Simulation summary

Formula, Symmetry, Method, Remark, "Energy of mixing ΔE_mix (reference states: BaLa2ZnO5 and SrLa2ZnO5, both in space group I4/mcm) [meV/atom]"
BaSrLa4Zn2O10, I422, HSEsol, doubtful: it includes the strain energy of another functional's geometry, 0.549